formula & space group & system & theory & remark & result \\
\hline
the reaction TiCpCl2* + Al(CH3)2Cl2* → Ti(CH3)CpCl2* + Al(CH3)Cl2* on Al-terminated Al3Ti(110) & - & - & rev-vdW-DF2 & this method missed its lab check; only an estimate, as no saddle converged; further bonds break past the saddle & activation barrier from the separately adsorbed reactants 1.85 eV \\
a shorted capacitor of polar (Pca21) Hf0.5Zr0.5O2 (001) between Ta-ended TaC(111) electrodes & - & 8 cation planes thick, ordered alloy, rock-salt TaC strained to fit the film, abrupt single-domain model, polarization counted from cubic fluorite, at the interface that the polarization points away from & r²SCAN+rVV10 & not checked against measurements & distance from the film's outermost cations to the electrode's first plane 2.93 Å; buckling of the electrode's first plane 0.13 Å; Bader charge of the nearer half of the electrode 5.17 e/nm²; mean Bader charge of the film's outermost O -1.35 e; greatest height of the film's O beyond its outermost cations 1.61 Å \\
bilayer of a-Al2O3 on top of a-InGaZnO4 & - & Al atom (bonded to 5 O at 1.74 to 1.98 Å; 2.2 Å from the defect's centre; 2.9 Å into the amorphous Al2O3 from the interface) at an O vacancy (charge +2; 5.1 Å into the amorphous Al2O3 from the interface) in a stack & r²SCAN ΔSCF on HSE06 geometries & atoms' shifts narrowly missed their lab check; one small model of the interface; includes a wider rearrangement of the stack; the frozen core made Al's shifts 12% off in test molecules & core-level Al 2p binding-energy shift (relative to the mean line inside the amorphous Al2O3 without the defect) 1.11 eV \\
one Pt atom on free-standing graphene with a single C vacancy & - & - & r²SCAN+rVV10 & not checked against measurements; leaving the opening costs more & barrier to pass through the sheet from where it lands 3.18 eV \\
gaseous Mo(EtCp)2H2 & - & - & PBE0-D3(BJ) & - & shortest Mo-C distance (centre to ligand) 2.226 Å; longest Mo-C distance (centre to ligand) 2.336 Å; Mo-H distance (centre to ligand) 1.672 Å; intrinsic atomic orbital charge on the central Mo 0.65 e; Bader charge on the central Mo 1.29 e \\
CN overlayer on CoSi(100) with both Co and Si exposed & - & 1.17 nm² cell & rev-vdW-DF2 & the surface itself rearranges; at best metastable in rev-vdW-DF2; lies above a mixture of thinner and denser layers in rev-vdW-DF2 & work function (10.2 per nm²) 7.99 eV; mean Bader charge per adsorbate (10.2 per nm²) -0.85 e \\
bixbyite Dy2O3 & - & gallium incorporated on the dysprosium sublattice, on the 8a site with 6 O neighbours at a mean 2.28 Å & r²SCAN & - & unpaired electrons outside 4f shells (charge +2) 0.0; unpaired electrons outside 4f shells (charge +1) 1; unpaired electrons outside 4f shells (charge 0) 0.0; unpaired electrons outside 4f shells (charge -2) 0.0 \\
MnP-type NiSi(010) / 4 atomic planes of rock-salt TiN(001) / MnP-type NiSi(010) junction & - & listed from the bottom up, matched at 5:16:5 surface cells, strained by up to 3%, each crystal's close-packed rows turned from the last one's by 3° then 3° & LAK + Landauer transport & the same calculation in r2SCAN missed its lab check on sharp joins of pure metals; an idealized interface; a lower structure may exist & specific resistance 4.03 fΩ m²; mean electron reflection probability 69.4 %; Landauer conductance per area 0.1720 ×10¹⁵ S/m² \\
CuAl2 & #140 & random vacancies on the Al sublattice, 2.9 per 100 lattice sites, or 4% of the Al sites & GGA-PBEsol & - & shortest distance from Cu to the nearest Cu 2.36 Å; shortest distance from Cu to the nearest Al 2.48 Å; shortest distance from Al to the nearest Al 2.65 Å \\
gaseous SnClI3⁻ & - & doublet, anion of: chlorotriiodotin & ωB97X-D3(BJ) & - & Sn-Cl distance 2.389 Å; Sn-I distance (center to ligand) 2.808 Å; Cl-Sn-I angle 100 degrees; smallest I-Sn-I angle 116 degrees; largest I-Sn-I angle 119 degrees \\
NiAl & #221 & step running parallel to [010] on Al-terminated (100) terraces, unreconstructed, one layer high, from the vicinal (401) surface with terraces 11.4 Å wide, lowest-energy edge termination in PBEsol at midway chemical potentials, whose least coordinated atom is Al with 8 neighbours, with 0.5 fewer Al atoms per period than the crystal and its terraces would have & GGA-PBEsol & such dipoles came out smaller than the few measured ones & step dipole moment per period (positive if it lowers the work function) -0.141 D \\
a-In-Zn-O (cation ratio In:Zn = 1:5) & - & O atom (bonded to 1 In and 2 Zn at 1.93 to 2.08 Å), defect-free, quenched sample 1 & HSE06 on r²SCAN geometries & such values missed their lab check; a learned potential made the glass; the sign means little, as η is near 1 & quadrupole coupling C_Q of ¹⁷O -4.98 MHz \\
bare MgO(100) & - & Al atom (bonded to 3 C, and to O of the surface) of intact adsorbed AlMe3, coverage 0.71 per nm² & r²SCAN+rVV10 & - & shortest bond length Al-C 1.99 Å; longest bond length Al-C 2.01 Å; bond length Al-O (to the surface) 1.86 Å; height above the adsorbate-free surface's top heavy atom 2.1 Å \\
the reaction hfac* + HCOOH* → Hhfac* + HCOO* on Rh(111) & - & Hhfac: hexafluoroacetylacetone (enol), hfac: hexafluoroacetylacetonate & rev-vdW-DF2 & - & O-H distance in the transition state (breaking bond) 1.27 Å; O-H distance in the transition state (forming bond) 1.16 Å; magnitude of the transition state's imaginary frequency (rigid slab) 464 cm-1; net Bader charge on the adsorbate in the transition state -1.23 e; zero-point correction to the forward barrier -0.08 eV \\
S at the Σ17 (410)[001] symmetric tilt grain boundary in fcc Cu & - & most stable interstitial site, one solute atom per 0.79 nm² & r²SCAN & this method missed its lab check & segregation energy from a substitutional site in bulk Cu (negative if bound) -0.63 eV \\
cuprite (Cu2O) & - & palladium incorporated on the copper sublattice & HSE & spin-orbit coupling matters here, and is left out; less sure for a partly filled d or f shell & transition level above valence band (+1/0) 0.15 eV; transition level below conduction band (+1/0) 1.88 eV; transition level above valence band (0/-1) 1.26 eV; transition level below conduction band (0/-1) 0.77 eV \\
Al(CH3CH(CH2)CH3)I2 adsorbed on Al-terminated γ-TiAl(110) & - & - & rev-vdW-DF2 & some starts fell apart, so it may be short-lived & shortest bond from adsorbate Al to surface Ti 2.76 Å; shortest bond from adsorbate Al to surface Al 2.94 Å; shortest bond from adsorbate I to surface Al 2.70 Å; Al-C bond length within the adsorbate 2.01 Å; C-C bond length within the adsorbate 1.53 Å; longest Al-I bond length within the adsorbate 3.02 Å \\
CsCl-type RuAl & - & tungsten incorporated on the aluminum sublattice & r²SCAN & not checked against measurements & isotropic principal value of the elastic dipole (positive if it expands the crystal) 4.7 eV \\
the gas-phase oxidative addition Pt(CH3)2 + CH4 → PtH(CH3)3 & - & - & PBE0-D3(BJ)//ωB97X-D3(BJ) & the same calculation in ωB97M-V missed its lab check on transition metals' reaction enthalpies; a species has a lower, rearranged form & reaction enthalpy at 298 K 87.6 kJ/mol \\
wurtzite AlN with 33.3% In on the cation sublattice & - & (0001) film at +1% biaxial strain, one quasi-random Al32In16N48 cell, single domain & r²SCAN+rVV10 & - & clamped-ion piezoelectric constant e33 -0.55 C/m²; internal-strain part of the piezoelectric constant e33 2.03 C/m²; clamped-ion elastic constant C33 405 GPa \\
amorphous 1:3:2 indium-gallium-zinc oxide & - & O atom (neighbours Ga at 1.92 Å (which has 4 O), In at 2.17 Å (5 O), In at 2.22 Å (6 O), In at 2.47 Å (6 O)), defect-free, quenched sample 1, 1 eV broadening, energy scale calibrated to ZnO's measured peak & r²SCAN with a full core hole & not checked against measurements; a learned potential made the glass & peak cross-section of the O K-edge absorption (1st of 3 peaks) 1.23 Mb; peak cross-section of the O K-edge absorption (2nd of 3 peaks) 0.71 Mb; peak cross-section of the O K-edge absorption (3rd of 3 peaks) 0.63 Mb \\
reaction Ru(EtCp)(dmpd)* → Ru(cyclo[C(CHCH3)CHCHCHCH])(dmpd)* + H* on Ru(0001) precovered with 7.5 O per nm² & - & 1.59 nm² cell, dmpd: 2,4-dimethylpentadienyl & rev-vdW-DF2 & this method missed its lab check on clean surfaces' barriers; the barrier may be too high, as the path starts above the reactants' lowest state & activation barrier from the adsorbed reactant 0.86 eV; energy of the transition state less that on the clean surface, both relative to the gas 0.58 eV \\
gaseous BN⁺ & - & cation of: boron mononitride & ωB97M-V//ωB97X-D3(BJ) & - & ground-state spin multiplicity 4 \\
amorphous In-Ga-Zn oxide (In:Ga:Zn = 1:1:4) & - & O atom (bonded to 4 Zn at 1.91 to 2.03 Å), defect-free, quenched sample 3 & HSE06 on r²SCAN geometries & such values missed their lab check; a learned potential made the glass & quadrupole coupling C_Q of ¹⁷O 2.03 MHz \\
diamond cubic Si & #227 & substitutional aluminum impurity, charge -1, Td symmetry & HSE06 at r²SCAN's lattice & - & mean distance from Al to 4 Si neighbours (for the defect's Al, 64-site cell, one k-point) 2.411 Å \\
an extra Mo atom in amorphous SiOCN with 11% H & - & Fermi level at mid-gap & r²SCAN+rVV10 on r²SCAN geometries & not checked against measurements; the glass is a bond-switching model; no lower charge was tried & most stable charge state 0.00 e \\
Cl2 on rutile-phase SnO2(110) bearing 4.7 singly coordinated OH and 4.7 bridging OH per nm² & - & coverage 0.78 per nm², intact & r²SCAN+rVV10 & not checked against measurements; depends on the slab's thickness & adsorption energy (negative if bound) -0.42 eV \\
gaseous MoCl5(NHMe) & - & name: pentachloro(methylamido)molybdenum & ωB97M-V without VV10//ωB97X-D3(BJ) & not checked against measurements & mean static electronic polarizability 23.3 Å³ \\
alpha-quartz SiO2 & P3221 & Pt on Si's site, net spin 1 μB at charge -3 and 0 μB at charge -4 & HSE & one charge is never the lowest (negative U); an unsure charge correction & mass-weighted displacement ΔQ between the charge states (-3/-4) 4.41 amu^½ Å; largest displacement of an atom between the charge states (-3/-4) 0.63 Å \\
gas-phase reaction between NbBr5 and atomic H yielding NbBr4 and HBr by abstraction & - & - & ωB97X-D3(BJ) & - & reaction entropy at 298 K and 1 bar 55.4 J/(mol K); zero-point contribution to the reaction enthalpy 13.1 kJ/mol \\
initially bare Ni(111), after adsorbing 4.8 S per nm² & - & 0.62 nm² cell & r²SCAN+rVV10 & from a provisional projection & mean ICOHP of the intact back bonds to Ni before the modification (surface Ni bonded to 1 S of the added atoms) -1.09 eV; mean ICOHP of the intact back bonds to Ni after the modification (surface Ni bonded to 1 S of the added atoms) -0.99 eV \\
gaseous MoCl5(NH2) & - & name: amidopentachloromolybdenum & ωB97X-D3(BJ) & - & Hirshfeld charge on the Mo atom 0.73 e; Hirshfeld charge on each Cl atom -0.15 e; Hirshfeld charge on the amido ligand 0.03 e \\